Simulation summary

1. Ni(CH2CHCH2)* → Ni(CH2CHCH)* + H* on the Si-terminated NiSi2(111) surface: harmonic transition-state theory on rev-vdW-DF2 (remark: this method missed its lab check on barriers; the barrier may be too low, as DFT didn't follow the whole path) 200 °C forward rate constant, log10(k/s⁻¹) -5.7, 300 °C forward rate constant, log10(k/s⁻¹) -2.4, 400 °C forward rate constant, log10(k/s⁻¹) -0.1, log10 kb (s⁻¹ per site, unit coverages) at 300 °C 4.9
2. zincblende Ge0.5Si0.5, silicon-site hafnium (Hf_Si), ordered model, neutral, 1e20 defects/cm³: r²SCAN + T-matrix and Boltzmann transport (remark: this method missed its lab check; the real, disordered material conducts heat much less well) average phonon-defect scattering rate at 0.5 THz due to force-constant changes only 0.058 ns⁻¹, average phonon-defect scattering rate at 1 THz due to force-constant changes only 1.1 ns⁻¹, average phonon-defect scattering rate at 1.5 THz due to force-constant changes only 7.9 ns⁻¹, average phonon-defect scattering rate at 2 THz due to force-constant changes only 54 ns⁻¹, average phonon-defect scattering rate at 3 THz due to force-constant changes only 140 ns⁻¹, average phonon-defect scattering rate at 4 THz due to force-constant changes only 78 ns⁻¹